Computed values

According to DFT-HSE06, N on Si's site next to Sn on Si's site in diamond cubic Si (Fd-3m) (charge 0, spin 1/2, about C3v symmetry, nucleus: Sn with 3 Si at 2.54 Å and 1 N at 2.84 Å, part of the defect and with the most spin) has a spin density integrated over the atom's Voronoi cell of 0.358 electrons, a net s-electron spin within the atom's projector augmented-wave sphere of 0.057 electrons, a p contribution to the site's PAW-sphere spin magnetisation of 0.182 electrons, an integrated d spin density inside the atomic PAW sphere of -0.002 electrons and a f-orbital spin population in the atom's PAW sphere of 0.001 electrons.